Mg7Ga5Sn (Imm2) by r²SCAN => spectral reflectance R(λ) at 450 nm 82 %, spectral reflectance R(λ) at 550 nm 83 %, spectral reflectance R(λ) at 633 nm 84 %, spectral reflectance R(λ) at 650 nm 84 %
Ca$_{5}$VO$_{6}$ (C2/m) by r2SCAN+U => mean local plus induced spin moment per V atom 3 Bohr magnetons
C$_{2}$H$_{6}$OS (P2$_{1}$/c) by r2SCAN+rVV10 => absolute value of the nuclear quadrupole coupling constant of sulfur 32.9 MHz, highest pure quadrupole resonance frequency of sulfur 16.7 MHz
La4AgSe2S (P2/m) by r2SCAN+rVV10 => EFG V$_{zz}$ (Ag) -6.29 ×10²¹ V/m², EFG asymmetry (Ag) 0.22, EFG V$_{zz}$ (S) -0.65 ×10²¹ V/m², EFG asymmetry (S) 0.97, absolute value of the nuclear quadrupole coupling constant of sulfur 1.10 MHz, highest pure quadrupole resonance frequency of sulfur 0.628 MHz
Y$_{4}$Co$_{3}$Ga$_{16}$ (P4/mmm) by r²SCAN => real relative permittivity (n² − k²) at 633 nm 5.0, imaginary part of the dielectric function at 633 nm 31
Na2Cu2MnSe4 (C2/m) by HSE06 => calculated energy gap 0.00 eV
MnRhSi (P$\bar{6}$2m) by r²SCAN => nearest-neighbour Rh–Si distance 2.40 Å, nearest-neighbour Mn–Si distance 2.59 Å
V$_{2}$Ni$_{5}$Pt$_{2}$ (P$\bar{1}$) by r²SCAN => V-site μ$_{spin}$ magnitude (incl. SOC) 0.27 Bohr magnetons
HfZrPd$_{2}$Cu$_{2}$Al$_{2}$ (P$\bar{4}$m2) by r²SCAN => colour parameter L* 70, colour parameter a* 8, CIELAB yellow-blue coordinate b* 3, chroma C* 8
Mn2Fe3W(PO4)6 (R3) by r2SCAN+U => EFG V$_{zz}$ (W) -34.4 ×10²¹ V/m², EFG asymmetry (W) 0.00
MoOF$_{3}$ (Cm) by r2SCAN+U+rVV10 => average net Bader charge per Mo atom 2.86 e, average net Bader charge per O atom -0.92 e, average net Bader charge per F atom -0.65 e
BiSAt (P2$_{1}$/m) by r2SCAN+rVV10 shifted to the HSE06 gap => n(589 nm) at 37° from c 3.31, n (λ = 589 nm, E at 31° to a) 3.72, refractive index along the b axis at 589 nm 4.06
C16H15AgN4O3S (#2) by r2SCAN+rVV10 => electron effective mass 2.60 mₑ
LaSc$_{2}$Ga$_{4}$ (Immm) by r²SCAN => Im ε$_{inter}$ at ħω = 3 eV 13, Im ε$_{inter}$ at ħω = 5 eV 11
C15 YFe$_{2}$ by r²SCAN => average net Bader charge per Y atom 1.39 e, average net Bader charge per Fe atom -0.70 e
AmCm$_{4}$O$_{10}$ (R$\bar{3}$m) by r²SCAN => volume 13.2 Å³ per atom